Relaxed structures from a DFT study of Bi at the coincidence interface of Mo(110) with Al-terminated α-Al2O3(0001)

They can include metastable forms and reference structures, such as a clean host or a free molecule. Learned potentials proposed many of the starting structures, and made any amorphous part.

A periodic cell (Al32BiMo69O48), relaxed in r2SCAN with the first 27 atoms held:
150
Lattice="6.3667 5.1451 0 -5.4572 7.7176 0 0.1768 0.0924 24.0714" pbc="T T T"
O 5.239 6.445 20.442
O 1.099 3.025 20.467
O 3.167 4.872 20.519
O 0.704 5.77 20.513
O -1.648 6.896 20.548
O 0.429 8.667 20.546
O -2.083 9.647 20.523
O 0.149 11.355 20.457
O -1.373 4.248 20.568
O 2.981 7.551 20.59
O -4.165 8.044 20.561
O 2.474 10.257 20.609
Al -0.515 2.808 21.089
Al 4.003 3.462 21.083
Al -3.272 6.664 21.111
Al 1.34 7.282 21.09
Mo -1.256 5.036 23.339
Mo 3.264 7.663 23.337
Mo 2.335 2.534 23.378
Mo 1.412 5.126 23.393
Mo -4.881 7.73 23.399
Mo 2.358 10.253 23.37
Mo 4.191 5.142 23.454
Mo -2.11 7.685 23.47
Mo -0.348 10.283 23.501
Mo 0.545 7.733 23.584
Mo -0.367 2.527 23.663
Mo 1.314 1.149 1.504
Mo 3.09 3.735 1.472
Mo -2.369 3.754 1.485
Mo 0.397 3.765 1.531
Mo -3.242 6.31 1.465
Mo -0.535 6.299 1.516
Mo 2.203 6.321 1.49
Mo -1.452 8.908 1.533
Mo 1.324 8.888 1.525
Mo 0.403 11.456 1.48
Mo 4.9 6.287 1.558
Mo -0.52 2.454 3.729
Mo 2.209 2.453 3.738
Mo -1.438 5.021 3.725
Mo 1.297 5.024 3.721
Mo 4.033 5.015 3.719
Mo -5.053 7.595 3.734
Mo -2.336 7.593 3.738
Mo 0.386 7.596 3.734
Mo 3.115 7.602 3.745
Mo -0.516 10.172 3.725
Mo 2.212 10.172 3.729
Mo 1.3 1.156 5.939
Mo -2.33 3.744 5.949
Mo 3.13 3.737 5.933
Mo 2.222 6.315 5.926
Mo 4.947 6.31 5.945
Mo 0.41 11.442 5.944
Mo 0.39 3.734 5.954
Mo -3.231 6.305 5.951
Mo -0.502 6.321 5.952
Mo -1.431 8.883 5.954
Mo 1.301 8.885 5.961
Mo -0.512 2.453 8.148
Mo 4.019 4.974 8.098
Mo 1.327 5.053 8.14
Mo -5.067 7.566 8.136
Mo 0.415 7.616 8.148
Mo 2.242 2.444 8.177
Mo -1.408 5.039 8.178
Mo -2.325 7.603 8.173
Mo 3.127 7.595 8.158
Mo -0.49 10.151 8.187
Mo 2.237 10.16 8.186
Mo 4.799 6.058 10.206
Mo 1.266 1.112 10.278
Mo -2.329 3.774 10.326
Mo 0.633 3.952 10.299
Mo 2.217 6.323 10.322
Mo 3.186 3.632 10.445
Mo -3.198 6.377 10.417
Mo -0.489 6.394 10.42
Mo 0.446 11.363 10.363
Mo -1.372 8.873 10.452
Mo 1.365 8.897 10.48
Bi -0.604 2.417 12.086
Mo 2.297 1.978 12.316
Mo -1.373 5.045 12.394
Mo 2.443 10.35 12.447
Al 2.887 7.726 12.962
Al 1.613 4.68 13.226
Al -0.921 8.481 13.337
Al 6.13 5.174 13.437
O 2.251 6.233 13.88
O 2.444 3.283 14.009
O -0.011 4.446 14.032
O -2.324 5.595 14.044
O -0.241 7.04 14.049
O -2.642 8.388 13.986
O 1.849 8.825 13.988
O 1.648 11.562 13.996
O 0.464 1.564 14.133
O 4.556 5.019 14.084
O 4.299 7.64 14.085
O -0.418 9.989 14.095
Al 4.04 3.515 14.938
Al -0.577 2.902 15.044
Al -3.223 6.827 14.98
Al 1.24 7.368 15.021
Al -0.835 5.665 15.309
Al 3.769 6.24 15.297
Al 1.004 10.105 15.294
Al 1.907 1.803 15.351
O 3.167 4.7 16.148
O 0.886 3.075 16.21
O -1.375 4.091 16.189
O 0.743 5.972 16.186
O 5.29 6.641 16.236
O -1.83 6.94 16.226
O 2.711 7.528 16.207
O -4.083 7.928 16.172
O 0.467 8.552 16.216
O -1.993 9.857 16.209
O 2.563 10.493 16.19
O 0.01 11.413 16.214
Al 1.604 4.595 17.068
Al 6.148 5.229 17.074
Al -1.133 8.462 17.096
Al 3.404 9.088 17.059
Al -0.46 2.84 17.614
Al 4.091 3.479 17.562
Al -3.194 6.685 17.591
Al 1.354 7.347 17.599
O 4.755 5.024 18.339
O 0.409 1.426 18.351
O 2.477 3.382 18.363
O 0.21 4.394 18.361
O -2.349 5.305 18.409
O 2.217 5.957 18.379
O -0.263 7.22 18.398
O 4.286 7.894 18.395
O -2.528 8.233 18.382
O 2.035 8.881 18.397
O -0.528 9.784 18.376
O 1.568 11.718 18.392
Al 1.909 1.767 19.393
Al -0.795 5.644 19.412
Al 3.76 6.287 19.385
Al 1 10.114 19.412
Al 1.649 4.524 19.633
Al 6.165 5.15 19.64
Al -1.105 8.386 19.679
Al 3.472 9.052 19.679

A slab (Al32BiMo69O48), relaxed in r2SCAN with the first 27 atoms held:
150
Lattice="6.3667 5.1451 0 -5.4572 7.7176 0 0 0 35.6" pbc="T T F"
O 1.099 3.025 13.116
O 5.239 6.445 13.091
O 0.149 11.355 13.106
O -1.373 4.248 13.217
O 3.167 4.872 13.168
O 0.704 5.77 13.162
O -1.648 6.896 13.197
O 2.981 7.551 13.239
O -4.165 8.044 13.21
O 0.429 8.667 13.195
O -2.083 9.647 13.171
O 2.474 10.257 13.258
Al -0.515 2.808 13.738
Al 4.003 3.462 13.732
Al 1.34 7.282 13.739
Al -3.272 6.664 13.76
Mo 2.335 2.534 16.026
Mo -1.256 5.036 15.988
Mo 1.412 5.126 16.042
Mo -4.881 7.73 16.048
Mo 3.264 7.663 15.986
Mo 2.358 10.253 16.019
Mo 4.191 5.142 16.103
Mo -2.11 7.685 16.119
Mo 0.545 7.733 16.233
Mo -0.348 10.283 16.15
Mo -0.367 2.527 16.312
Al 1.685 4.624 6.51
Al 6.235 5.263 6.5
Al -1.048 8.481 6.504
Al 3.499 9.127 6.514
O 2.569 3.195 6.646
O 0.497 1.675 6.664
O 0.028 4.401 6.686
O 4.578 5.042 6.675
O -2.232 5.535 6.676
O 2.314 6.181 6.669
O -0.163 7.057 6.665
O 4.385 7.702 6.652
O -2.702 8.254 6.683
O 1.844 8.899 6.694
O -0.41 10.033 6.669
O 1.659 11.553 6.659
Al 4.071 3.538 7.548
Al -0.478 2.894 7.553
Al -3.207 6.753 7.563
Al 1.34 7.395 7.566
Al 1.954 1.799 7.814
Al -0.776 5.657 7.825
Al 3.773 6.303 7.813
Al 1.044 10.157 7.826
O 0.932 3.06 8.835
O -1.36 4.055 8.811
O 3.187 4.698 8.789
O 0.764 5.972 8.832
O 5.309 6.618 8.82
O -4.088 7.907 8.801
O 0.462 8.551 8.822
O -1.965 9.823 8.826
O 2.582 10.464 8.843
O 0.022 11.415 8.839
O -1.8 6.913 8.856
O 2.75 7.563 8.853
Al 1.613 4.588 9.694
Al 6.155 5.235 9.693
Al -1.126 8.442 9.715
Al 3.43 9.085 9.72
Al -0.458 2.836 10.157
Al 4.092 3.468 10.153
Al -3.196 6.686 10.169
Al 1.35 7.338 10.168
O 0.399 1.43 10.992
O 2.493 3.373 11.015
O 0.218 4.381 11.002
O 4.761 5.015 10.982
O 2.218 5.961 11.027
O -0.249 7.217 11.05
O 4.309 7.89 11.043
O -2.524 8.224 11.027
O -0.529 9.782 11.023
O 1.581 11.708 11.044
O -2.349 5.306 11.06
O 2.038 8.868 11.052
Al 1.915 1.78 11.99
Al -0.788 5.644 12.014
Al 3.77 6.29 11.988
Al 1.005 10.122 12.015
Al 1.652 4.528 12.254
Al 6.171 5.154 12.259
Al -1.102 8.386 12.297
Al 3.473 9.05 12.308
Mo 1.484 1.24 18.243
Mo -2.201 3.841 18.227
Mo 3.261 3.83 18.204
Mo -3.077 6.398 18.2
Mo 2.371 6.408 18.224
Mo 0.567 11.547 18.22
Mo 0.565 3.854 18.263
Mo -0.367 6.389 18.252
Mo 5.073 6.381 18.286
Mo -1.286 8.996 18.265
Mo 1.488 8.977 18.256
Mo -0.358 2.541 20.48
Mo 2.37 2.541 20.482
Mo -1.275 5.112 20.468
Mo 1.46 5.109 20.478
Mo 4.186 5.113 20.473
Mo -4.896 7.686 20.475
Mo -2.174 7.685 20.487
Mo 0.551 7.686 20.485
Mo 3.277 7.694 20.484
Mo -0.359 10.267 20.47
Mo 2.373 10.266 20.475
Mo 1.457 1.257 22.708
Mo -2.177 3.823 22.703
Mo 0.553 3.83 22.712
Mo 3.289 3.825 22.715
Mo -3.082 6.4 22.704
Mo -0.353 6.405 22.708
Mo 2.367 6.393 22.706
Mo 5.102 6.397 22.701
Mo -1.282 8.974 22.717
Mo 1.451 8.97 22.709
Mo 0.557 11.535 22.701
Mo -0.348 2.539 24.947
Mo -1.262 5.107 24.936
Mo 1.474 5.125 24.942
Mo 4.2 5.109 24.89
Mo -4.913 7.675 24.93
Mo -2.166 7.71 24.943
Mo 0.536 7.688 24.911
Mo 3.269 7.66 24.929
Mo 2.369 10.253 24.919
Mo 2.363 2.545 24.96
Mo -0.353 10.248 24.956
Mo -2.194 3.803 27.146
Mo 3.363 3.867 27.085
Mo -0.39 6.38 27.117
Mo 2.373 6.388 27.061
Mo 5.106 6.419 27.129
Mo -1.306 8.953 27.14
Mo 1.473 8.969 27.125
Mo 0.547 11.563 27.108
Mo 1.438 1.207 27.156
Mo 0.58 3.82 27.233
Mo -3.13 6.409 27.169
Mo 2.458 10.219 29.024
Mo -0.523 2.644 29.112
Mo -1.359 5.032 29.097
Bi 2.356 2.683 29.463

A slab (Al32BiMo69O48), relaxed in r2SCAN with the first 27 atoms held:
150
Lattice="6.3667 5.1451 0 -5.4572 7.7176 0 0 0 35.6" pbc="T T F"
O 1.099 3.025 13.116
O 5.239 6.445 13.091
O 0.149 11.355 13.106
O -1.373 4.248 13.217
O 3.167 4.872 13.168
O 0.704 5.77 13.162
O -1.648 6.896 13.197
O 2.981 7.551 13.239
O -4.165 8.044 13.21
O 0.429 8.667 13.195
O -2.083 9.647 13.171
O 2.474 10.257 13.258
Al -0.515 2.808 13.738
Al 4.003 3.462 13.732
Al 1.34 7.282 13.739
Al -3.272 6.664 13.76
Mo 2.335 2.534 16.026
Mo -1.256 5.036 15.988
Mo 1.412 5.126 16.042
Mo -4.881 7.73 16.048
Mo 3.264 7.663 15.986
Mo 2.358 10.253 16.019
Mo 4.191 5.142 16.103
Mo -2.11 7.685 16.119
Mo 0.545 7.733 16.233
Mo -0.348 10.283 16.15
Mo -0.367 2.527 16.312
Al 1.684 4.624 6.509
Al 6.235 5.263 6.5
Al -1.048 8.481 6.503
Al 3.499 9.127 6.513
O 2.569 3.195 6.647
O 0.497 1.675 6.664
O 0.028 4.401 6.686
O 4.578 5.042 6.676
O -2.232 5.535 6.676
O 2.314 6.181 6.669
O -0.164 7.057 6.665
O 4.385 7.702 6.652
O -2.702 8.254 6.683
O 1.844 8.899 6.694
O -0.41 10.032 6.669
O 1.659 11.553 6.659
Al 4.071 3.538 7.548
Al -0.478 2.894 7.553
Al -3.207 6.753 7.563
Al 1.34 7.395 7.566
Al 1.954 1.799 7.814
Al -0.776 5.657 7.825
Al 3.773 6.303 7.813
Al 1.044 10.157 7.826
O 0.932 3.06 8.835
O -1.36 4.055 8.811
O 3.187 4.698 8.789
O 0.764 5.972 8.832
O 5.309 6.618 8.82
O -4.088 7.907 8.801
O 0.462 8.551 8.822
O -1.966 9.823 8.826
O 2.582 10.464 8.843
O 0.022 11.415 8.839
O -1.801 6.913 8.856
O 2.75 7.563 8.853
Al 1.613 4.588 9.694
Al 6.155 5.235 9.693
Al -1.126 8.442 9.715
Al 3.429 9.085 9.72
Al -0.458 2.836 10.157
Al 4.092 3.468 10.153
Al -3.196 6.686 10.169
Al 1.35 7.338 10.168
O 0.399 1.43 10.992
O 2.493 3.373 11.015
O 0.218 4.381 11.002
O 4.761 5.015 10.982
O 2.218 5.961 11.027
O -0.249 7.217 11.05
O 4.31 7.89 11.043
O -2.524 8.224 11.027
O -0.529 9.782 11.023
O 1.581 11.708 11.044
O -2.35 5.307 11.06
O 2.038 8.868 11.052
Al 1.915 1.78 11.989
Al -0.788 5.644 12.014
Al 3.771 6.29 11.987
Al 1.005 10.122 12.015
Al 1.652 4.528 12.254
Al 6.171 5.154 12.259
Al -1.102 8.386 12.297
Al 3.473 9.05 12.308
Mo 1.485 1.242 18.242
Mo -2.203 3.845 18.225
Mo 3.259 3.832 18.207
Mo -3.075 6.403 18.199
Mo 2.372 6.41 18.225
Mo 0.568 11.549 18.219
Mo 0.563 3.855 18.263
Mo -0.365 6.392 18.252
Mo 5.073 6.381 18.286
Mo -1.285 9.001 18.266
Mo 1.49 8.98 18.255
Mo -0.357 2.549 20.48
Mo 2.367 2.547 20.486
Mo -1.275 5.118 20.466
Mo 1.462 5.119 20.48
Mo 4.191 5.115 20.475
Mo -4.897 7.689 20.483
Mo -2.179 7.688 20.486
Mo 0.551 7.693 20.479
Mo 3.281 7.696 20.482
Mo -0.361 10.269 20.468
Mo 2.371 10.268 20.478
Mo 1.449 1.261 22.704
Mo -2.169 3.834 22.711
Mo 0.545 3.836 22.713
Mo 3.289 3.836 22.711
Mo -3.075 6.406 22.704
Mo -0.352 6.41 22.708
Mo 2.369 6.397 22.695
Mo 5.093 6.403 22.711
Mo -1.284 8.984 22.712
Mo 1.459 8.98 22.706
Mo 0.559 11.548 22.712
Mo 2.352 2.568 24.949
Mo -1.27 5.119 24.946
Mo 1.472 5.136 24.936
Mo 4.193 5.112 24.911
Mo -4.908 7.676 24.927
Mo -2.169 7.713 24.921
Mo 0.546 7.694 24.877
Mo 3.274 7.67 24.938
Mo 2.386 10.27 24.933
Mo -0.362 2.559 24.955
Mo -0.357 10.267 24.954
Mo 3.224 3.821 27.142
Mo 2.366 6.391 27.071
Mo 5.125 6.392 27.136
Mo -0.324 6.476 27.066
Mo -1.256 8.982 27.117
Mo 1.447 8.964 27.094
Mo 1.471 1.238 27.151
Mo -2.252 3.778 27.176
Mo 0.496 3.881 27.234
Mo -3.067 6.387 27.193
Mo 0.582 11.558 27.168
Mo 2.213 10.239 28.952
Mo -0.193 2.468 29.123
Mo 2.214 2.457 29.066
Bi -1.173 5.249 29.511

A slab (Al32BiMo70O48), relaxed in r2SCAN with the first 27 atoms held:
151
Lattice="6.3667 5.1451 0 -5.4572 7.7176 0 0 0 35.6" pbc="T T F"
O 1.099 3.025 13.116
O 5.239 6.445 13.091
O 0.149 11.355 13.106
O -1.373 4.248 13.217
O 3.167 4.872 13.168
O 0.704 5.77 13.162
O -1.648 6.896 13.197
O 2.981 7.551 13.239
O -4.165 8.044 13.21
O 0.429 8.667 13.195
O -2.083 9.647 13.171
O 2.474 10.257 13.258
Al -0.515 2.808 13.738
Al 4.003 3.462 13.732
Al 1.34 7.282 13.739
Al -3.272 6.664 13.76
Mo 2.335 2.534 16.026
Mo -1.256 5.036 15.988
Mo 1.412 5.126 16.042
Mo -4.881 7.73 16.048
Mo 3.264 7.663 15.986
Mo 2.358 10.253 16.019
Mo 4.191 5.142 16.103
Mo -2.11 7.685 16.119
Mo 0.545 7.733 16.233
Mo -0.348 10.283 16.15
Mo -0.367 2.527 16.312
Al 1.684 4.624 6.51
Al 6.235 5.263 6.5
Al -1.047 8.481 6.503
Al 3.499 9.127 6.514
O 2.569 3.195 6.646
O 0.497 1.675 6.664
O 0.028 4.401 6.686
O 4.578 5.042 6.675
O -2.232 5.535 6.676
O 2.314 6.181 6.669
O -0.164 7.057 6.665
O 4.385 7.702 6.652
O -2.702 8.254 6.683
O 1.844 8.899 6.693
O -0.41 10.032 6.669
O 1.659 11.553 6.659
Al 4.071 3.538 7.548
Al -0.478 2.894 7.553
Al -3.207 6.753 7.563
Al 1.34 7.395 7.566
Al 1.954 1.799 7.813
Al -0.776 5.657 7.825
Al 3.773 6.303 7.813
Al 1.044 10.157 7.826
O 0.932 3.06 8.835
O -1.36 4.055 8.811
O 3.188 4.698 8.789
O 0.764 5.971 8.831
O 5.309 6.617 8.82
O -4.088 7.906 8.801
O 0.462 8.55 8.822
O -1.965 9.823 8.826
O 2.582 10.464 8.842
O 0.022 11.415 8.839
O -1.801 6.913 8.855
O 2.75 7.563 8.852
Al 1.613 4.587 9.694
Al 6.155 5.235 9.693
Al -1.126 8.442 9.715
Al 3.429 9.084 9.72
Al -0.458 2.836 10.157
Al 4.092 3.468 10.152
Al -3.196 6.685 10.169
Al 1.35 7.338 10.168
O 0.399 1.43 10.992
O 2.493 3.373 11.015
O 0.218 4.382 11.002
O 4.761 5.015 10.981
O 2.218 5.961 11.027
O -0.249 7.217 11.05
O 4.309 7.889 11.043
O -2.524 8.224 11.027
O -0.529 9.782 11.023
O 1.581 11.708 11.044
O -2.349 5.306 11.06
O 2.038 8.868 11.052
Al 1.915 1.78 11.989
Al -0.788 5.644 12.014
Al 3.771 6.29 11.987
Al 1.005 10.122 12.015
Al 1.652 4.528 12.254
Al 6.171 5.154 12.259
Al -1.102 8.386 12.297
Al 3.473 9.05 12.308
Mo 1.486 1.243 18.241
Mo -2.202 3.845 18.224
Mo 3.26 3.832 18.204
Mo -3.076 6.401 18.201
Mo 2.372 6.41 18.226
Mo 0.568 11.55 18.218
Mo 0.563 3.855 18.264
Mo -0.366 6.392 18.252
Mo 5.072 6.382 18.288
Mo -1.283 9.001 18.266
Mo 1.491 8.979 18.256
Mo -0.357 2.549 20.478
Mo 2.369 2.546 20.485
Mo -1.275 5.119 20.47
Mo 1.463 5.119 20.476
Mo 4.19 5.116 20.477
Mo -4.899 7.69 20.48
Mo -2.178 7.687 20.484
Mo 0.553 7.691 20.486
Mo 3.28 7.697 20.487
Mo -0.36 10.268 20.465
Mo 2.371 10.269 20.476
Mo 1.452 1.259 22.7
Mo -2.178 3.829 22.706
Mo 0.547 3.838 22.704
Mo 3.291 3.836 22.704
Mo -3.08 6.405 22.705
Mo -0.354 6.409 22.705
Mo 2.371 6.403 22.703
Mo 5.096 6.401 22.71
Mo -1.278 8.979 22.711
Mo 1.455 8.981 22.712
Mo 0.564 11.543 22.712
Mo -0.351 2.543 24.939
Mo 2.364 2.563 24.918
Mo -1.27 5.126 24.93
Mo 1.479 5.143 24.932
Mo 4.198 5.11 24.916
Mo -4.919 7.669 24.921
Mo -2.175 7.707 24.933
Mo 0.554 7.693 24.91
Mo -0.37 10.252 24.949
Mo 3.28 7.673 24.953
Mo 2.374 10.263 24.954
Mo 1.482 1.267 27.141
Mo 3.262 3.832 27.147
Mo -0.394 6.417 27.122
Mo 2.385 6.416 27.079
Mo -1.262 8.98 27.1
Mo 1.467 8.971 27.134
Mo 0.532 11.516 27.139
Mo -2.151 3.819 27.166
Mo 0.575 3.888 27.163
Mo -3.102 6.402 27.196
Mo 5.118 6.381 27.166
Mo 2.232 2.505 29.071
Mo -0.304 2.656 29.098
Mo -1.304 5.11 29.124
Mo 2.568 10.106 29.118
Bi -4.836 7.571 29.637

A slab (Al32BiMo69O48), relaxed in r2SCAN with the first 27 atoms held:
150
Lattice="6.3667 5.1451 0 -5.4572 7.7176 0 0 0 35.6" pbc="T T F"
O 1.099 3.025 13.116
O 5.239 6.445 13.091
O 0.149 11.355 13.106
O -1.373 4.248 13.217
O 3.167 4.872 13.168
O 0.704 5.77 13.162
O -1.648 6.896 13.197
O 2.981 7.551 13.239
O -4.165 8.044 13.21
O 0.429 8.667 13.195
O -2.083 9.647 13.171
O 2.474 10.257 13.258
Al -0.515 2.808 13.738
Al 4.003 3.462 13.732
Al 1.34 7.282 13.739
Al -3.272 6.664 13.76
Mo 2.335 2.534 16.026
Mo -1.256 5.036 15.988
Mo 1.412 5.126 16.042
Mo -4.881 7.73 16.048
Mo 3.264 7.663 15.986
Mo 2.358 10.253 16.019
Mo 4.191 5.142 16.103
Mo -2.11 7.685 16.119
Mo 0.545 7.733 16.233
Mo -0.348 10.283 16.15
Mo -0.367 2.527 16.312
Al 1.684 4.624 6.509
Al 6.235 5.263 6.499
Al -1.048 8.481 6.502
Al 3.499 9.127 6.512
O 2.569 3.195 6.645
O 0.497 1.675 6.662
O 0.028 4.401 6.684
O 4.578 5.043 6.674
O -2.232 5.535 6.675
O 2.314 6.181 6.667
O -0.164 7.057 6.663
O 4.385 7.702 6.651
O -2.702 8.254 6.681
O 1.844 8.899 6.692
O -0.41 10.033 6.668
O 1.659 11.553 6.658
Al 4.071 3.539 7.546
Al -0.479 2.894 7.551
Al -3.207 6.753 7.561
Al 1.34 7.395 7.564
Al 1.954 1.799 7.812
Al -0.776 5.657 7.823
Al 3.773 6.303 7.811
Al 1.044 10.157 7.824
O 0.932 3.061 8.833
O -1.36 4.055 8.809
O 3.187 4.698 8.787
O 0.764 5.972 8.83
O 5.309 6.618 8.818
O -4.088 7.907 8.799
O 0.461 8.551 8.82
O -1.965 9.823 8.824
O 2.582 10.464 8.841
O 0.022 11.415 8.837
O -1.801 6.913 8.854
O 2.75 7.563 8.851
Al 1.613 4.588 9.693
Al 6.155 5.235 9.692
Al -1.126 8.442 9.713
Al 3.429 9.085 9.719
Al -0.458 2.836 10.155
Al 4.092 3.468 10.151
Al -3.196 6.685 10.168
Al 1.35 7.338 10.166
O 0.399 1.43 10.991
O 2.493 3.373 11.014
O 0.218 4.382 11.001
O 4.761 5.015 10.98
O 2.218 5.961 11.026
O -0.249 7.217 11.048
O 4.309 7.889 11.041
O -2.524 8.224 11.026
O -0.529 9.782 11.022
O 1.58 11.709 11.043
O -2.349 5.307 11.059
O 2.038 8.868 11.051
Al 1.914 1.78 11.988
Al -0.788 5.644 12.014
Al 3.771 6.29 11.986
Al 1.005 10.122 12.014
Al 1.652 4.528 12.254
Al 6.171 5.154 12.259
Al -1.101 8.386 12.296
Al 3.473 9.05 12.307
Mo 1.484 1.244 18.24
Mo -2.202 3.846 18.226
Mo 3.259 3.831 18.207
Mo -3.075 6.405 18.202
Mo 2.37 6.411 18.226
Mo 0.569 11.55 18.218
Mo 0.563 3.856 18.263
Mo -0.366 6.394 18.252
Mo 5.071 6.38 18.287
Mo -1.282 9.002 18.265
Mo 1.492 8.982 18.255
Mo -0.349 2.547 20.48
Mo 2.377 2.546 20.484
Mo -1.275 5.117 20.465
Mo 1.463 5.12 20.476
Mo 4.192 5.119 20.473
Mo -4.899 7.691 20.482
Mo -2.184 7.692 20.482
Mo 0.546 7.693 20.489
Mo 3.278 7.698 20.482
Mo -0.361 10.271 20.469
Mo 2.368 10.27 20.476
Mo 1.45 1.243 22.718
Mo -2.182 3.837 22.701
Mo 0.548 3.834 22.7
Mo 3.283 3.831 22.708
Mo -3.071 6.414 22.696
Mo -0.354 6.42 22.7
Mo 2.373 6.401 22.702
Mo 5.085 6.4 22.697
Mo -1.275 8.995 22.736
Mo 1.455 8.989 22.706
Mo 0.562 11.546 22.712
Mo -0.352 2.546 24.909
Mo -1.269 5.128 24.917
Mo 1.467 5.149 24.924
Mo 4.212 5.096 24.903
Mo -4.92 7.673 24.901
Mo -2.172 7.709 24.946
Mo 0.546 7.702 24.906
Mo 3.252 7.687 24.921
Mo 2.357 10.284 24.95
Mo 2.367 2.564 24.957
Mo -0.346 10.267 24.988
Mo -2.161 3.807 27.096
Mo 3.191 3.808 27.149
Mo 0.565 3.87 27.139
Mo -0.379 6.415 27.099
Mo 2.35 6.425 27.054
Mo 5.084 6.444 27.073
Mo -1.251 8.979 27.11
Mo 1.511 8.956 27.135
Mo 1.464 1.204 27.168
Mo -3.084 6.393 27.203
Bi 0.486 11.707 28.345
Mo 2.155 2.514 29.061
Mo -0.334 2.614 29.064
Mo -1.296 5.055 29.093
Mo 2.631 9.973 29.123
